{"compound": "HF attack on the Si–H bond of SiH₃-H in aqueous solution, with H₃O⁺ present", "system": "3 further explicit waters, etchant at 1 mol/L, its parts already together, direct path with no adduct", "method": "r2SCAN-D4/SMD//B3LYP-D4", "remark": "this method missed its lab check", "free energy of the pre-reaction complex with respect to the isolated reactants at 25 °C [kJ/mol]": 29.1, "activation free energy ΔG‡ for Si–H scission with Si–F bond formation and 3 H transfers at 25 °C (referenced to infinitely separated reactants) [kJ/mol]": 85.6, "ΔG of the product complex vs. separated reactants (25 °C) [kJ/mol]": -41.9}
{"compound": "Si–O cleavage reaction SiF₃–OSn(OH)₃ + F⁻ in water (tin silicate cluster model)", "system": "3 further explicit waters, etchant at 1 mol/L, associative path", "method": "ωB97M-V/SMD//B3LYP-D4", "remark": "this method missed its lab check; includes the metal's uptake of water; the metal may hold too few waters; forms with a further bridge, which can be much lower, were left out", "free energy of the pre-reaction complex with respect to the isolated reactants at 25 °C [kJ/mol]": -46.7, "G_rel of the 1st TS (forming Si–F bond, 25 °C, zero at separated reactants) [kJ/mol]": -37.9, "Gibbs energy change from the separated reactants to the first intermediate (adduct) at 25 °C [kJ/mol]": -59.6, "free energy at 25 °C of the second activated complex (2 hydrogen transfers) relative to the sum of the individual reactant free energies [kJ/mol]": -30.9, "ΔG(separated reactants → adduct Int2) at 25 °C [kJ/mol]": -54.3, "free energy of the Si–O bond-forming transition state TS3 relative to the isolated reactants at 25 °C [kJ/mol]": -39.8}
{"compound": "scission of the Si-N bond of Si(NHSiH₃)(OH)₂-NHSiH₃ (a Si3N4 model cluster) by H₂PO₄⁻ in aqueous solution", "system": "3 further explicit waters, etchant at 1 mol/L, associative path", "method": "PBE0-D3(BJ)/SMD//B3LYP-D4", "remark": "this method missed its lab check", "free energy of the pre-reaction complex with respect to the isolated reactants at 25 °C [kJ/mol]": 0.1, "G_rel of the 1st TS (forming Si–O bond, 25 °C, zero at separated reactants) [kJ/mol]": 54.8, "ΔG(separated reactants → intermediate adduct) at 25 °C [kJ/mol]": -1.0, "Gibbs energy of the Si–N cleavage transition state (TS2) at 25 °C measured from the reactants at infinite separation [kJ/mol]": 5.2, "ΔG of the product complex vs. separated reactants (25 °C) [kJ/mol]": -34.9}
{"compound": "the aqueous oxidation of the Ge-H bond of GeH(SiH3)2-H (a cluster model of SiGe) by HO2⁻", "system": "3 further explicit waters, etchant at 1 mol/L, one-step oxidation", "method": "ωB97M-V/C-PCM//B3LYP-D4", "remark": "this method missed its lab check", "free energy of the pre-reaction complex with respect to the isolated reactants at 25 °C [kJ/mol]": 30.3, "ΔG of the product complex vs. separated reactants (25 °C) [kJ/mol]": -328.5}
{"compound": "aqueous cleavage of the Si-C bond of SiH-CH2 at a corner of the cage Si4(CH2)6, whose other corners bear H (a cluster model of SiC) by acid hydrolysis with H3O⁺", "system": "3 further explicit waters, etchant at 1 mol/L, dissociative path", "method": "ωB97M-V/SMD//B3LYP-D4", "remark": "this method missed its lab check; probably too high, as the hydronium must stay beside the bond", "free energy of the pre-reaction complex with respect to the isolated reactants at 25 °C [kJ/mol]": 34.7, "Gibbs energy of the first transition state relative to the separated reactants, 3 H transfers, 25 °C [kJ/mol]": 167.6, "free energy of INT1 (bond still intact) relative to isolated reactants at 25 °C [kJ/mol]": 159.6, "second-intermediate free energy ΔG measured from the separate reactants at 25 °C (bond ruptured, nothing bound in its place) [kJ/mol]": 169.0, "ΔG of the product complex vs. separated reactants (25 °C) [kJ/mol]": -30.6}
{"compound": "H₃O⁺-assisted hydrolysis of Sn(OH)₃–OSn(OH)₃ (a cluster mimicking SnO₂) at the Sn–O bond in water", "system": "4 further explicit waters, etchant at 1 mol/L, hydrolysis", "method": "PBE0-D3(BJ)/SMD//B3LYP-D4", "remark": "this method missed its lab check; includes the metal's uptake of water; the metal may hold too few waters; forms with a further bridge, which can be much lower, were left out", "free energy of the pre-reaction complex with respect to the isolated reactants at 25 °C [kJ/mol]": -86.0, "Gibbs energy of the transition state relative to the separated reactants (Sn-O breaks and 2 H transfers, 25 °C) [kJ/mol]": -43.4, "ΔG of the product complex vs. separated reactants (25 °C) [kJ/mol]": -72.4}
{"compound": "H₂PO₄⁻-induced splitting of WO₂(OH)-OWO₂OH (WO₃ model cluster) at its W–O bond under aqueous conditions", "system": "3 further explicit waters, etchant at 1 mol/L, a path on which the metal first binds the new group", "method": "r2SCAN-D4/SMD//B3LYP-D4", "remark": "this method missed its lab check; includes the metal's uptake of water; the metal may hold too few waters; forms with a further bridge, which can be much lower, were left out", "free energy of the pre-reaction complex with respect to the isolated reactants at 25 °C [kJ/mol]": -67.4, "G_rel of the 1st TS (forming W–O bond, 25 °C, zero at separated reactants) [kJ/mol]": -55.8, "ΔG of the first intermediate (bond unbroken, new non-aqua ligand on the metal) vs. separated reactants at 25 °C [kJ/mol]": -81.5, "Gibbs free energy change ΔG on going from the separated reactants to the second TS (W–O bond formation) at 25 °C [kJ/mol]": -59.8, "ΔG of the second intermediate vs. separated reactants (bond intact, new ligand other than H2O on the metal, 25 °C) [kJ/mol]": -76.2, "relative Gibbs energy of TS3 (W-O scission, 25 °C, separated reactants = 0) [kJ/mol]": -36.7}
{"compound": "HF₂⁻-induced splitting of AlCl₂(H₂O)-NHAl(OH)₂(H₂O) (AlN model cluster) at its Al–N bond under aqueous conditions", "system": "3 further explicit waters, etchant at 1 mol/L, a path on which the metal first binds the new group", "method": "ωB97M-V/SMD//B3LYP-D4", "remark": "this method missed its lab check; includes the metal's uptake of water; the metal may hold too few waters; forms with a further bridge, which can be much lower, were left out", "free energy of the pre-reaction complex with respect to the isolated reactants at 25 °C [kJ/mol]": -19.6, "G_rel of the 1st TS (forming Al–F bond, 25 °C, zero at separated reactants) [kJ/mol]": 1.1, "ΔG of the first intermediate (bond unbroken, new non-aqua ligand on the metal) vs. separated reactants at 25 °C [kJ/mol]": -42.6, "relative Gibbs energy of TS2 at 25 °C (forming Al–F bond, 2 H transfers, separated reactants = 0) [kJ/mol]": -15.1, "ΔG of the second intermediate vs. separated reactants (bond intact, new ligand other than H2O on the metal, 25 °C) [kJ/mol]": -69.3, "relative Gibbs energy of TS3 (Al-N scission, 25 °C, separated reactants = 0) [kJ/mol]": -25.6}
{"compound": "scission of the Si-N bond of SiF₃-N(SiH₃)₂ (a Si3N4 model cluster) by HF₂⁻ in aqueous solution", "system": "2 further explicit waters, etchant at 1 mol/L, associative path", "method": "DLPNO-CCSD(T)/CBS//B3LYP-D4 plus ωB97M-V/SMD solvation", "remark": "this method missed its lab check", "free energy of the pre-reaction complex with respect to the isolated reactants at 25 °C [kJ/mol]": 25.6, "Gibbs free energy of the first transition state (Si-F bond formation and H transfer) relative to the separated reactants at 25 °C [kJ/mol]": 28.1, "Gibbs energy change from the separated reactants to the first intermediate (adduct) at 25 °C [kJ/mol]": -19.8, "Gibbs energy change from the separated reactants to transition state 2 (formation of the Si–F bond accompanied by hydrogen transfer) at 25 °C [kJ/mol]": 14.4, "ΔG(separated reactants → adduct Int2) at 25 °C [kJ/mol]": 12.8, "G(TS3, 2 H transfers) − ΣG(isolated reactants) at 25 °C [kJ/mol]": 31.5}
{"compound": "aqueous cleavage of the Si-Si bond of Si(OH)3-SiH2PH2 (a cluster model of phosphorus-doped silicon) by HF", "system": "3 further explicit waters, etchant at 1 mol/L, associative path", "method": "r2SCAN-D4/SMD//B3LYP-D4", "remark": "this method missed its lab check", "free energy of the pre-reaction complex with respect to the isolated reactants at 25 °C [kJ/mol]": 14.8, "G_rel of the 1st TS (forming Si–F bond, 25 °C, zero at separated reactants) [kJ/mol]": 52.0, "Gibbs energy change from the separated reactants to the first intermediate (adduct) at 25 °C [kJ/mol]": 30.2, "G(TS2) − G(separated reactants) for the Si–Si bond-breaking step at 25 °C [kJ/mol]": 70.0, "Gibbs free energy of the second intermediate (bond cleaved, new group on the central atom) relative to the separated reactants at 25 °C [kJ/mol]": 47.2, "ΔG(TS3, H transfer) vs. separated reactants at 25 °C [kJ/mol]": 41.3}
{"compound": "rupture of the Al–O linkage of Al(OH)₂(H₂O)–OSi(OH)₃ (a molecular model of aluminum silicate) on reaction with H₃PO₄ in water", "system": "3 further explicit waters, etchant at 1 mol/L, a path on which the metal first binds the new group", "method": "LC-ωPBE-D3(BJ)/SMD//B3LYP-D4", "remark": "this method missed its lab check; includes the metal's uptake of water; the metal may hold too few waters; forms with a further bridge, which can be much lower, were left out", "free energy of the pre-reaction complex with respect to the isolated reactants at 25 °C [kJ/mol]": -20.8, "ΔG of the first intermediate (bond unbroken, new non-aqua ligand on the metal) vs. separated reactants at 25 °C [kJ/mol]": -14.6, "ΔG of the second intermediate vs. separated reactants (bond intact, new ligand other than H2O on the metal, 25 °C) [kJ/mol]": -53.2, "G(TS3, 2 H transfers) − ΣG(isolated reactants) at 25 °C [kJ/mol]": -22.0}
{"compound": "wet-etch step in which aqueous F⁻ breaks the Si-Ge bond of the SiGe cluster model Si(OH)₃-Ge(SiH₃)₃", "system": "3 further explicit waters, etchant at 1 mol/L, associative path", "method": "ωB97M-V/SMD//B3LYP-D4", "remark": "this method missed its lab check", "free energy of the pre-reaction complex with respect to the isolated reactants at 25 °C [kJ/mol]": 14.7, "G_rel of the 1st TS (forming Si–F bond, 25 °C, zero at separated reactants) [kJ/mol]": 37.2, "Gibbs energy change from the separated reactants to the first intermediate (adduct) at 25 °C [kJ/mol]": 17.5, "Gibbs energy of the Si–Ge cleavage transition state (TS2) at 25 °C measured from the reactants at infinite separation [kJ/mol]": 19.6, "Gibbs free energy of the second intermediate (bond cleaved, new group on the central atom) relative to the separated reactants at 25 °C [kJ/mol]": -25.3, "ΔG(TS3, H transfer) vs. separated reactants at 25 °C [kJ/mol]": 4.4}